DFT results

formula & space group & case & theory & remark & result \\
\hline
MgCdTi2O6 & R3 & Ta substituting for Ti (site 1 of 2), 1 in 8 & DFT (PBEsol) & - & substitution energy 1.5 eV \\
NaYO2 & R-3m & (11-20) surface, 6.8 Å film & DFT (LDA) & - & computed E$_{gap}$ 2.6 eV \\
B2 Fe1 Ni1(010) surface & Pmn2$_1$ & slab thickness = 5.1 Å & DFT (PBE) & doubtful & density of states within about 0.2 eV of the Fermi energy 0.771 states/eV per atom \\
Cl1 Cs2 I5 Pb1 Sn1 & Pmmm & - & DFT (PBE) & doubtful: the cell and its end members may not have kept one structure & energy relative to the composition-weighted average of Cs$_2$PbSnCl$_6$ and Cs$_2$PbSnI$_6$ in their P4/mmm forms 28.71 meV/atom \\
orthorhombic silicon phosphide & Cmc2$_1$ & sheet, 1 ML & rev-vdW-DF2 & - & cleavage energy E$_{cl}$ 0.3 J m-2 \\
As2 Ga3 In1 Sb2 & P3m1 & neutral gallium vacancy ($\mathrm{V_{Ga}}$) (site 2 of 3), biaxial ε$_∥$ = +1.6% on (0001), 32 atoms/cell & PW91 & - & computed gap between the highest occupied and lowest unoccupied levels 0.000 eV \\
Al1 Ga1 Mg3 O6 & R3m & oxygen-site fluorine ($\mathrm{F_{O}}$) (site 4 of 6), 1/24 substitution & DFT (r2SCAN) & doubtful & computed largest E$_g$ near the Fermi energy 2.984 eV \\
Ge1 Te4 Zr1(110) surface & Cmc2$_1$ & slab thickness = 7.7 Å & DFT (PBE) & - & specific surface energy 0.5 J m-2 \\
Ta2AgCu3 & P3m1 & neutral Cu-on-Ag antisite, 24-atom cell & DFT (r2SCAN) & - & avg. 1NN radial relaxation around the defect (+ outward, − inward) -0.035 Å; largest displacement magnitude among host-lattice atoms 0.102 Å \\
Ga1 In1 N4 Y2 & R-3m & neutral yttrium self-interstitial ($\mathrm{Y_{i}}$), relative to the pure elements, supercell of 32 atoms & DFT (PBEsol) & - & defect formation enthalpy ΔH$_f$ 1.1 eV \\
Cl6 Cs2 Pb1 Sn1 & Fm-3m & - & MS2 & doubtful: it includes the strain energy of another functional's geometry & ΔH$_f$ -1.6 eV per atom \\
Ni2 Pt1 & P-3m1 & nickel-site silver ($\mathrm{Ag_{Ni}}$), biaxial ε$_∥$ = -3% in (0001) ({111} in cubic indices), 5.56% Ag & DFT (LDA) & - & density of states within about 0.4 eV of the Fermi energy 1.443 states/eV per atom; spin polarization around the Fermi energy -56.24 %; total spin moment m$_s$ of the cell 12.38 μB; maximum atom-resolved spin moment 0.688 μB \\
Cd1 P1 Pt5 & P4/mmm & - & DFT (PBE) & - & V/N 16 A^3/atom \\
Al1 As3 Ga1 In2 Sb1 & Cm & - & PET-OMAD-S (machine-learned potential) & - & ΔH$_f$ -0.2 eV per atom \\
Cd2 Se1 Te1 & P3m1 & neutral tellurium-on-selenium antisite defect ($\mathrm{Te_{Se}}$), relative to the pure elements, supercell of 36 atoms & DFT (PBE) & - & defect formation enthalpy ΔH$_f$ 0.3 eV \\
wurtzite gallium nitride & - & neutral nitrogen self-interstitial ($\mathrm{N_{i}}$), supercell of 36 atoms, under gallium-rich conditions & DFT (PBEsol) & - & defect formation enthalpy ΔH$_f$ 5.8 eV \\